Calculated properties

| formula | space group | case | method | remark | density of states within about 0.2 eV of the Fermi level [states/eV per atom] |
|---|---|---|---|---|---|
| Sr$_{4}$PdAu$_{3}$ | Pmm2 | +1.5% [001] uniaxial strain | TM | doubtful | 0.503 |